4H-silicon carbide, Cl-for-C substitution paired with a missing C atom, 4H polytype, charge +2, spin 1/2, on the quasi-cubic site of C and the quasi-cubic site of C, about C1 symmetry, nucleus: Si with 2 C at 2.01 to 2.04 Å and 3 Si at 2.30 to 2.65 Å, 2.65 Å from the atom with the most spin / PBEsol on HSE06 geometries (remark: the isotropic part lacks core polarization) / isotropic ²⁹Si hyperfine coupling a 31.9 MHz / axial ²⁹Si hyperfine coupling b (A∥ = a + 2b) -7.55 MHz